{"formula": "clean Re(0001) single-crystal surface", "case": "ordered monolayer of the carboxylic acid C19H38O2 (R-COOH → RCOO* + ½ H2, R = octadecyl), 4.36 molecules per nm², 2 per cell", "xc": "rev-vdW-DF2", "remark": "this kind of calculation missed its lab check; such tilts were far too large", "average tail tilt angle from the surface normal [°]": 40}
{"formula": "clean Ru(10-10) single-crystal surface", "case": "ordered monolayer of the thiol C4H10S (R-SH → RS* + ½ H2, R = butyl), 3.49 molecules per nm², 2 per cell", "xc": "rev-vdW-DF2", "remark": "this kind of calculation missed its lab check; such tilts were far too large", "average tail tilt angle from the surface normal [°]": 66.5}
{"formula": "(001) face of bare monoclinic HfO2", "case": "ordered monolayer of the carboxylic acid C12H22O2 (R-COOH → RCOO* + H*, R = undec-10-enyl, H* on a surface anion), 2.53 molecules per nm², 2 per cell", "xc": "rev-vdW-DF2", "remark": "this kind of calculation missed its lab check; such tilts were far too large; includes a rearrangement of the surface", "average tail tilt angle from the surface normal [°]": 63.5}
{"formula": "4H-SiC(0001) slab whose top Si atoms each carry one OH", "case": "ordered monolayer of the aminosilane C10H17NSi (O-H* + R-SiMe2(NMe2) → O-SiMe2R* + HNMe2, R = phenyl), 3.05 molecules per nm², 2 per cell", "xc": "rev-vdW-DF2", "remark": "this kind of calculation missed its lab check; on the hexagonally stacked one of this polytype's two terraces; such tilts were far too large", "average tail tilt angle from the surface normal [°]": 31}
{"formula": "bare Ta(110)", "case": "ordered monolayer of the carboxylic acid C12H22O2 (R-COOH → RCOO* + ½ H2, R = undec-10-enyl), 3.72 molecules per nm², 2 per cell", "xc": "rev-vdW-DF2", "remark": "this kind of calculation missed its lab check; such tilts were far too large; a carboxylate has bent over, and binds through its carbon too", "average tail tilt angle from the surface normal [°]": 50.5}
{"formula": "unfunctionalized GaN(10-10)", "case": "ordered monolayer of the phosphonic acid C10H6F17O3P (R-PO(OH)2 → RPO3H* + H*, R = 1H,1H,2H,2H-perfluorodecyl, H* on a surface anion), 2.43 molecules per nm², 2 per cell", "xc": "rev-vdW-DF2", "remark": "this kind of calculation missed its lab check; such tilts were far too large; protons moved, so the layer isn't quite the equation's product", "average tail tilt angle from the surface normal [°]": 56.5}
{"formula": "clean Rh(111) single-crystal surface", "case": "ordered monolayer of the thiol C10H5F17S (R-SH → RS* + ½ H2, R = 1H,1H,2H,2H-perfluorodecyl), 3.22 molecules per nm², 2 per cell", "xc": "rev-vdW-DF2", "remark": "this kind of calculation missed its lab check; such tilts were far too large", "average tail tilt angle from the surface normal [°]": 37}
{"formula": "H-saturated diamond(111) with a single H bonded to each surface C atom", "case": "ordered monolayer of the alkene C8H8 (C-H* + R-CH=CH2 → C-CH2CH2R*, R = phenyl), 4.56 molecules per nm², 2 per cell", "xc": "rev-vdW-DF2", "remark": "this kind of calculation missed its lab check; such tilts were far too large", "average tail tilt angle from the surface normal [°]": 21}
{"formula": "clean anatase TiO2(101) surface", "case": "ordered monolayer of the carboxylic acid C13H23F3O2 (R-COOH → RCOO* + H*, R = 12,12,12-trifluorododecyl, H* on a surface anion), 3.88 molecules per nm², 3 per cell", "xc": "rev-vdW-DF2", "remark": "this kind of calculation missed its lab check; such tilts were far too large; protons moved, so the layer isn't quite the equation's product", "average tail tilt angle from the surface normal [°]": 47.7}